| crystal | symmetry | case | functional | surface energy per unit area [J m-2] |
|---|---|---|---|---|
| tetragonal LaVO$_{4}$ (lanthanum vanadate) | I4$_{1}$/a, tetragonal | (001)-oriented surface, film thickness 11.9 Å | HSE06 | 0.61 |